First-principles data

[optB88-vdW on rev-vdW-DF2 geometries] bare Cu2O(111), ordered monolayer of the amine C12H27N (R-NH2 → RNH2*, R = dodecyl), 4.84 molecules per nm², 3 per cell (remark: this kind of calculation missed its lab check; such changes were mostly too negative; a non-stoichiometric surface may be more stable; not every molecule is bonded to the surface; includes a rearrangement of the surface): change in work function after coating, taken as the vacuum-level step with band bending neglected = -2.42 eV
[ωB97X-D3(BJ)] gas-phase reaction Hf(CH3O)(MeCp)2(CH3) + C6H5OH → Hf(OC6H5)(MeCp)2(CH3) + CH3OH, second reactant: a molecular model of a phenolic hydroxyl; surface modeled: an oxidised carbon mask, or a resist: length of the reacting Hf–O bond in the first reactant = 1.95 Å, Mayer bond order of the first reactant's reacting hafnium–oxygen bond = 1.03, Hirshfeld charge q_Hf in reactant 1 = 0.56 e, R_H–O (reacting bond in reactant 2) = 0.96 Å, second-reactant Mayer bond order for the H–O bond that undergoes reaction = 0.96
[r2SCAN+rVV10] amorphous Ta2O5 with 4.7 OH per nm², reaction Ru(dmbd)(CO)3 → Ru(dmbd)(CO)2* + CO (Ru(dmbd)(CO)3 = tricarbonyl(2,3-dimethylbutadiene)ruthenium), 1.27 nm² cell (remark: one patch of a glass that a learned potential made; other bonds change too; the slab has a lower form): length of the new Ru-O bond in the product = 2.24 Å
[ωB97M-V//PBE0-D3(BJ)] the gas-phase reaction GeEt4 + H2S → GeEt3(SH) + C2H6 (remark: not checked against measurements): ΔrH(298 K) = -72.5 kJ/mol, ΔG (298 K, 1 bar) = -76 kJ/mol, ΔG (500 K, 1 bar) = -79 kJ/mol, ΔG (700 K, 1 bar) = -82 kJ/mol
[RPBE on rescaled rev-vdW-DF2 geometries] Pd(111) slab with a single Mg-for-Pd substitution at 2.3 Å depth (remark: the same calculation in rev-vdW-DF2 missed its lab check on pure metals): substitution energy E_sub (Mg on the Pd site, elemental solid reference states) = -2.31 eV, segregation energy ΔE_seg referenced to a like site 4.5 Å beneath the surface (negative values favour this site) = -0.17 eV
[r2SCAN+rVV10 on rescaled PBEsol geometries] Al (Fm-3m, cubic), (335) surface, unreconstructed (111) vicinal (remark: not checked against measurements): E_surf = 1.23 J m⁻² [measured: Al (Fm-3m): mean surface energy = 0.98 J/m² (crystal-vapor)]
[RPBE//rev-vdW-DF2] C2H4 on Zn-precovered Ir(111) (9.7 Zn/nm²), surface cell area 1.03 nm² (remark: the same calculation in rev-vdW-DF2 missed its lab check on clean surfaces): adsorption energy E_ads (negative = bound) = 0.02 eV, weakening of adsorption relative to the clean surface (positive if weaker) = 0.63 eV
[B2GP-PLYP-D3(BJ)//ωB97X-D3(BJ)] gaseous MnCl(CO)3⁻, doublet, anion of: tricarbonylchloromanganese (remark: spin-contaminated): quartet–doublet electronic energy gap (EQ − ED) = 1.07 eV
[optB88-vdW//rev-vdW-DF2] reaction AlH(iPr-amd)* → AlH* + iPr-amd* on Co(0001), iPr-amd: N,N'-diisopropylacetamidinate (remark: the same calculation in rev-vdW-DF2 missed its lab check): activation barrier relative to the adsorbed reactant = 0.48 eV
[DFT-PBEsol] wurtzite Al0.67Sc0.33N co-doped with 4.17% C and 4.17% O on the anion sublattice, cell and ions relaxed to zero stress, single Al32Sc16C2N44O2 SQS cell: κ⊥ (static, perpendicular to c, fixed strain) = 10.16, εzz (static, z ∥ c) at constant strain = 15.25
[r2SCAN ΔSCF on r2SCAN+rVV10 geometries] 0.5 ML O(3-fold hollow)/Mo(110)-(2×1), surface Mo atom (bonded to 2 O and 10 Mo, and to C of the adsorbate; 1.1 Å below the adsorbate-free surface's top heavy atom) beside reacted GaMe3 (split into C2H6Ga (on O) and CH3 (on Mo)), surface coverage 0.89 nm⁻² (remark: its lab check passed, but had no case like this; other products may be lower): Mo 3d5/2 core-level binding energy (CLBE, Fermi-level reference, aligned to one measured peak) = 228.36 eV, Mo 3d5/2 BE shift from the substrate signal = 0.46 eV, initial-state contribution to the Mo 3d5/2 core-level shift relative to the substrate peak = 0.58 eV, Mo 3d5/2 final-state shift vs. the substrate line = -0.12 eV
[HSE06 ΔSCF on r2SCAN+rVV10 geometries] monoclinic HfO2 with a fluorinated (001) face carrying bridging fluorine at an areal density of 7.6 nm⁻², surface Hf atom (bonded to 4 O and 2 F, and to O of the adsorbate; 1.0 Å below the adsorbate-free surface's top heavy atom) beside intact adsorbed MeOH, surface coverage 0.95 nm⁻² (remark: its lab check passed, but had no case like this; one of several forms of this termination; the surface is metastable, as it has a lower form; its calibration, in a metal, may not carry over; less sure for a transition metal in a compound): Hf 4f7/2 XPS peak position on a binding-energy scale zeroed at the adsorbate-free surface's vacuum level and calibrated with one measured line = 22.75 eV
[PBEsol (partly with r2SCAN force constants) + T-matrix and Boltzmann transport] β-Si3N4, arsenic substitutional on silicon, q = -1, As relaxed off-site to a vacancy–interstitial-like geometry, no electron–phonon scattering, defect density 1e20 cm⁻³ (remark: the same calculation in r2SCAN missed its lab check on dopants that give free carriers; the defect's scattering is probably a little low; this method makes the pure crystal's conductivity far too high): mean inverse phonon lifetime at 2 THz from defect-induced force-constant changes alone = 1.0 ns⁻¹, mean inverse phonon lifetime at 3 THz from defect-induced force-constant changes alone = 9.8 ns⁻¹, mean inverse phonon lifetime at 4 THz from defect-induced force-constant changes alone = 13 ns⁻¹, mean inverse phonon lifetime at 6 THz from defect-induced force-constant changes alone = 160 ns⁻¹, mean inverse phonon lifetime at 8 THz from defect-induced force-constant changes alone = 150 ns⁻¹, mean inverse phonon lifetime at 12 THz from defect-induced force-constant changes alone = 130 ns⁻¹
[RPBE + transition-state theory with r2SCAN vibrations] single Lu adatom on the Al-terminated (111) surface of C15-Al2Lu, most stable termination, unreconstructed (remark: the same calculation in r2SCAN missed its lab check on pure metals' adatoms): log10[D_defect (cm²/s)] at T = 300 °C = -15.3, log10 surface mass diffusivity δD [cm³/s], stoichiometric crystal, 100 °C = -36.6, log10 surface mass diffusivity δD [cm³/s], stoichiometric crystal, 300 °C = -27.2, log10 surface mass diffusivity δD [cm³/s], stoichiometric crystal, 400 °C = -24.6
[LAK on r2SCAN geometries] amorphous InGaZnO4, O atom (bonded to 1 In, 1 Ga and 2 Zn; 2.92 Å from the defect) at interstitial H (charge +1; as a hydroxyl; nearest metals Ga at 2.3 Å, Zn at 2.5 Å, Zn at 2.5 Å, In at 2.6 Å and Zn at 2.7 Å) (remark: such values missed their lab check; a learned potential made the glass): NQCC C_Q for ¹⁷O = 2.54 MHz
[DFT-PBEsol] polar orthorhombic (Pca21) Hf0.5Zr0.5O2 with Sc on 6.25% of the cation sites, compensating vacancies on 1.56% of the O sites and uncompensated vacancies on 3.12% of the O sites, stress-free, one quasi-random Hf15Zr15Sc2O61 cell, single domain, axis 1 the long one and 3 along the polarization as counted from fluorite (remark: not checked against measurements): e33 = -1.59 C/m², e31 = -1.24 C/m², e32 = -1.43 C/m², e15 = -0.19 C/m², e24 = 0.67 C/m²